DFT results

Crystal, Symmetry, Theory, Modulus of rigidity [GPa], Young's modulus [GPa]
TaMnGe, "P-62m, hexagonal", DFT-r2SCAN, 94, 236